DFT results

crystal  method  remark  result
GaN(10-10)–V3Si interface  r2SCAN  -  specific interface energy γ_i 1.96 J/m^2
AlSb(110)–MoSi2 interface  r2SCAN  -  specific interface energy γ_i 1.51 J/m^2
Si(111)–PtSi interface, with Ge segregated at the interface  r2SCAN  -  specific interface energy γ_i 0.82 J/m^2
Pca21 Bi2MoO6(100) on P-4m2 InGaP2(112) [zincblende (110)]  r2SCAN+rVV10  -  work of interfacial separation 0.87 J/m^2; shortest film–substrate distance 1.93 angstrom; interfacial dipole energy -0.21 eV
Si(110)–Zr2Ag interface  r2SCAN with HSE06 band edges  this method failed its lab check  barrier height Φ_Bn 0.38 eV; barrier height Φ_Bp 0.74 eV
ZnSe0.0625Te0.9375/CdS0.75Te0.25 heterostructure grown on ZnTe(001)  HSE06 with spin–orbit coupling  -  barrier height for electrons going from ZnSe0.0625Te0.9375 to CdS0.75Te0.25 -1.115 eV; barrier height for holes going from ZnSe0.0625Te0.9375 to CdS0.75Te0.25 0.636 eV; theoretical band gap E_g of ZnSe0.0625Te0.9375 1.892 eV; theoretical band gap E_g of CdS0.75Te0.25 1.414 eV
interface between Au(111) and TiO2-terminated BaTiO3(001)  r2SCAN+rVV10  -  equilibrium interfacial distance d_0 2.76 angstrom
Nb2Se on 3C-SiC(001)  r2SCAN  -  specific interface energy γ_i 2.30 J/m^2